Formula & Space group & Method & Alloy formation enthalpy from the Cm parent compounds In$_2$Al$_2$BP$_5$ and In$_2$Al$_2$BAs$_5$ [meV/atom] \\
\hline
Al2 As4 B1 In2 P1 & Cm & HSE06 & 24.46 \\